First-principles data

r2SCAN on HSE06 geometries gives a complex of a N vacancy and Al at the Si position in β-Si₃N₄ (P6₃/m, no. 176) (charge -1, spin 1/2, on the N site with 3 Si at a mean 1.73 Å, about Cs symmetry, nucleus: N with 3 Si at 1.74 to 1.78 Å, 1.78 Å from the atom with the most spin) (remark: in a test radical the isotropic part was over 25% off the all-electron value) an isotropic ¹⁴N hyperfine coupling a of 9.64 MHz and an axial ¹⁴N hyperfine coupling b (A∥ = a + 2b) of 0.76 MHz.